compound  symmetry  system  functional  remark  work function [eV]
(11$\bar{2}$0) AsB$_4$P$_2$Sb surface  R3m  5.1 Å thin film  vdW-DF2  -  5.58
(001) N$_4$YZr$_4$ surface  I4/m  6.8 Å thin film  r²SCAN+D3(BJ)-ATM  -  2.22
(100) BaCu$_2$P$_2$ surface  P4/nmm  4.2 Å thin film  r²SCAN  -  3.17
(100) HfMgZn surface  P4/nmm  9.6 Å thin film  HSEsol+SOC  -  3.51
Ba3Ga2Ge2  Immm  (010) surface, 7.5 Å film  HSEsol  -  3.22
InSbSSe2  P3m1  sheet, 3 layers  r²SCAN+D3(BJ)  doubtful  4.28
Y6Ru5Ag  -  (001) film, about 7 Å thick ({110} on the underlying cubic axes)  r²SCAN  -  3.79
(110) BaPdSr$_3$ surface  Cmc2$_1$  14.8 Å thin film  GGA-PBEsol  doubtful: the cells may differ in a second way, such as a distortion that only some of them made, so their differences needn't come from the stated change  2.37
Al$_2$PdTi$_3$  -  (100)-oriented slab, ~10 Å thick ({110} of the parent tetragonal lattice), outermost Al replaced by In  GGA-PBEsol  -  4.25
(100) Co$_5$FeNi$_{12}$ surface  Cmmm  10.4 Å thin film  r²SCAN+rVV10  -  4.80
(110) AlMnNiRu surface  F$\bar{4}$3m  4.1 Å thin film  SOGGA  -  4.68
(0001) Pd$_2$Sc$_2$Sn surface  R$\bar{3}$m  14.7 Å thin film  rMS-RPBEl  -  2.77